{"compound": "HfGa2Al8", "space_group": "Immm", "method": "DFT (r2SCAN)", "plasma frequency [eV]": 5.54, "rms Fermi velocity [×10⁵ m/s]": 7.56, "resistivity times mean free path [×10⁻¹⁶ Ω m²]": 12.8, "lowest plasma frequency [eV]": 5.52, "highest plasma frequency [eV]": 5.58, "resistivity times mean free path along best axis [×10⁻¹⁶ Ω m²]": 12.5}
{"compound": "AgCaGe2Ni", "space_group": "#119", "method": "DFT (r2SCAN)", "plasma frequency [eV]": 5.10, "rms Fermi velocity [×10⁵ m/s]": 5.76, "resistivity times mean free path [×10⁻¹⁶ Ω m²]": 11.8, "lowest plasma frequency [eV]": 4.74, "highest plasma frequency [eV]": 5.76, "resistivity times mean free path along best axis [×10⁻¹⁶ Ω m²]": 10.2}
{"compound": "HfP2O7", "space_group": "P21/c", "method": "r²SCAN shifted to the HSE06 gap", "onset of direct absorption at 1 per μm [eV]": 7.32, "theoretical onset above band gap [eV]": 0.20, "onset of direct absorption at 10 per μm [eV]": 7.60, "direct absorption at 589 nm [per μm]": 0.00, "efficiency of an ideal solar cell 0.5 μm thick by direct absorption [%]": 0.0}
{"compound": "Dy11In9Ni4", "space_group": "#65", "method": "DFT (r2SCAN)", "field gradient Vzz (Ni) [×10²¹ V/m²]": 5.89, "field gradient's asymmetry (Ni)": 0.61, "quadrupole coupling size (Ni) [MHz]": 23.1, "highest NQR line (Ni) [MHz]": 12.2}